DFT results

| crystal | case | method | remark | segregation energy from its most stable site in bulk Ru (negative if bound) [eV] |
|---|---|---|---|---|
| O interstitial at the asymmetric 70° (10 -6 -4 1)/(8 -6 -2 -9) grain boundary in hcp Ru | site ranked 3 of 137 by stability with a machine-learned interatomic potential (1 = most stable), 0.99 solute atoms/nm² | PBEsol | not checked against measurements | -2.52 |